Simulation summary

Crystal; Symmetry; Case; Functional; Remark; Result; observed
Fe; Fm-3m, #225; (111) face, 7.9 Å film; PBEsol; -; electron work function 5.36 eV; Fe (bcc, Im-3m): work function = 4.81 eV (single crystal, (111) face, photoemission)
SrPdZnGa2; I-4m2, #119; (100) face, 6.6 Å film; HISS; -; electronic DOS in a window of about ±0.2 eV centered on the Fermi energy 0.245 states/eV per atom; -
Mg3Pd4In2; P-3m1, #164; tin at the indium position, 1 in 8; r2SCAN; -; "length of lattice vector a 4.529 Å; unit cell dimension c 8.613 Å; average nearest-neighbor distance at the 14-coordinate dopant site 2.980 Å; relative change in volume per atom 0.057 %"; -
Ba4NiSbO8; P2/m; Lu substituting for Ba (site 2 of 2), 1 in 8; r2SCAN; -; substitution energy -1.39 eV; -
SbS2; C2/m, #12; nanosheet, 1 layer; HSEsol; -; valence band maximum below the vacuum level 5.26 eV; -
pseudobrookite-type MgTi2O5; -; sulfur at the oxygen position (next to 1 Mg and 3 Ti), 1 in 30; HSE06; -; "length of lattice vector a 3.798 Å; unit-cell parameter b 9.744 Å; unit cell dimension c 9.991 Å; average nearest-neighbor distance at the 4-coordinate dopant site 2.358 Å; relative change in volume per atom 2.513 %"; -
BaGdO2; R-3m, #166; -; MS1; -; magnetic moment per atom 1.76 μB per atom; -
Mn2SCl2; C2/m, #12; neutral antisite sulfur on the chlorine sublattice, 30-atom cell, from the pure elements; r2SCAN; doubtful: it includes the strain energy of another functional's geometry; defect formation energy 1.93 eV; -
Mg2TiPd9; P4/mmm, #123; neutral palladium-site vacancy (site 2 of 4), 48-atom cell; AM05; -; electronic DOS in a window of about ±0.4 eV centered on the Fermi energy 0.827 states/eV per atom; -
Al4Zr2C5; C2/m, #12; bromine at the carbon position (next to 6 Zr), 1 in 15; LDA; -; electronic DOS in a window of about ±0.4 eV centered on the Fermi energy 0.191 states/eV per atom; -
SrPtAgGa2; P4/nmm; (100) surface, 8.8 Å film; HSE12s; doubtful; electronic DOS in a window of about ±0.2 eV centered on the Fermi energy 0.487 states/eV per atom; -
Ti3CN2; Cmcm; (001) surface, 8.5 Å film; HISS; -; electronic DOS in a window of about ±0.2 eV centered on the Fermi energy 0.233 states/eV per atom; -